Simulation summary

- Mg2PdH4 in I4/mmm: PBEsol min. optical phonon freq. at Γ (imag. as negative) 141.6 cm⁻¹
- C14H8ClNO2 in P212121, external pressure of 4.5 GPa: r2SCAN+D3(BJ) min. optical phonon freq. at Γ (imag. as negative) 35.17 cm⁻¹
- C10H10Cl4N2Pt in C2/m, external pressure of 6 GPa: rVV10 min. optical phonon freq. at Γ (imag. as negative) 72.40 cm⁻¹
- Fe4HfPd in F-43m: HSE06 min. optical phonon freq. at Γ (imag. as negative) 103.9 cm⁻¹
- LuTi3N4 in P63/mmc: PBEsol min. optical phonon freq. at Γ (imag. as negative) 70.03 cm⁻¹
- MgNi5 in P-62m: MACE-MPA-0 (machine-learned potential) min. optical phonon freq. at Γ (imag. as negative) 124.0 cm⁻¹
- Co5MoNiTi in Pmm2: EAM (force field) min. optical phonon freq. at Γ (imag. as negative) 125.5 cm⁻¹
- Cu7Pt5 in Cm: SevenNet-0 (machine-learned potential) min. optical phonon freq. at Γ (imag. as negative) 68.37 cm⁻¹
- Cu2GeS2Te2Zn in C2: PBEsol min. optical phonon freq. at Γ (imag. as negative) 62.13 cm⁻¹
- Hf4NiPd7Zn4 in P-43m: MACE-MPA-0 (machine-learned potential) min. optical phonon freq. at Γ (imag. as negative) 15.76 cm⁻¹
- Pb6S5Se in C2/m: SevenNet-l3i5 (machine-learned potential) min. optical phonon freq. at Γ (imag. as negative) 19.44 cm⁻¹
- CaGeNi2Si in P4/nmm: MACE-MPA-0 (machine-learned potential) min. optical phonon freq. at Γ (imag. as negative) 86.06 cm⁻¹